Ni3Si in Pm-3m, cubic, Re diffusion by exchange with a vacancy, substitutional on the Ni site, paired with V_Ni | r²SCAN | net atomic charge of Re from Bader analysis, lowest-energy state: -0.23 e | magnetic moment of Re in the lowest-energy state: 0.37 μB | ΔV_rel (ground state): 3.2 Å³ | closest Re-Ni contact in the lowest-energy structure: 2.51 Å | closest Re-Si contact in the lowest-energy structure: 2.51 Å
NbC in Fm-3m, cubic, substitutional Re on the Nb site | r²SCAN | net Bader charge of rhenium: 1.19 e | μ(Re): 0 μB | relaxation volume ΔV_rel: -2.4 Å³ | d_min(Re-C): 2.12 Å
Re single atom on defective free-standing 1H-WSe2 monolayer with a seven-atom vacancy (1 W + its 6 Se neighbours), at the site where it adsorbs | r2SCAN+rVV10 | QB(Re): -0.12 e | μ_Re (Hirshfeld): 1.98 μB | total magnetic moment: 1 μB | shortest Re–W interatomic distance: 2.94 Å